[PBEsol] hexagonal Co3 Fe1 (P6₃/mmc, No. 194) (remark: without LO-TO splitting): highest Γ-point phonon frequency = 302 cm⁻¹
[MACE-MPA-0 (machine-learned potential)] Pd3Cu7 (C2/m) (remark: without LO-TO splitting): highest Γ-point phonon frequency = 225 cm⁻¹
[MACE-MPA-0 (machine-learned potential)] tetragonal Ge2 Ni1 Pd2 Pt1 (P4̄m2, No. 115) (remark: without LO-TO splitting): highest Γ-point phonon frequency = 253 cm⁻¹
[SevenNet-0 (machine-learned potential)] Mg2Sb2O7 (C2/m) (remark: without LO-TO splitting): highest Γ-point phonon frequency = 880 cm⁻¹
[HSE06] tetragonal Nb7 Ti1 (I4/mmm, No. 139) (remark: without LO-TO splitting): highest Γ-point phonon frequency = 221 cm⁻¹
[PBEsol] HgCu3S3Te (P3m1) (remark: without LO-TO splitting): highest Γ-point phonon frequency = 369 cm⁻¹
[SevenNet-l3i5 (machine-learned potential)] orthorhombic Cs1 H7 Y2 (Cmmm, No. 65) (remark: without LO-TO splitting): highest Γ-point phonon frequency = 1429 cm⁻¹
[PBEsol] monoclinic Ir2 Pb5 (C2/c, No. 15) (remark: without LO-TO splitting): highest Γ-point phonon frequency = 147 cm⁻¹